Crystal; Case; Theory; Remark; Initial-state N 1s binding energy shift due to the defect, for a single atom 0.0 Å from the defect centre [eV]; Initial-state ΔBE(Al 2p) due to the defect (avg. of 2 atoms, 1.9 Å from defect center) [eV]; Initial-state Ga 2p binding energy shift due to the defect, for a single atom 1.9 Å from the defect centre [eV]; Initial-state N 1s binding energy shift due to the defect, for a single atom 2.9 Å from the defect centre [eV]; Initial-state Ga 2p binding energy shift due to the defect, for a single atom 2.9 Å from the defect centre [eV]; Initial-state ΔBE(N 1s) due to the defect (avg. of 2 atoms, 3.0 Å from defect center) [eV]
Si₃N₄ on polar-face Al₀.₂₅Ga₀.₇₅N; "N dangling bond (backed by two Al and one Ga) (charge 0; spin moment 1 μB; 1.0 Å into the Al0.25Ga0.75N from the interface at the N face (000-1) of Al0.25Ga0.75N; nearest its centre are N at 0.0 Å, Al at 1.9 Å and Al at 1.9 Å) in a stack"; PBEsol on HSE06 geometries; "atoms' shifts narrowly missed their lab check; one small model of the interface"; -0.31; -0.29; -0.29; -0.10; -0.12; -0.14